Calculated properties

trigonal NaCsPH in P3m1 / HSE06 / calculated energy gap 1.9 eV
tetragonal Hf-Fe-In compound Hf3Fe2In in P4/mmm, (110) surface, 12.9 Å thick film / PBEsol+DMFT / calculated energy gap 0.0 eV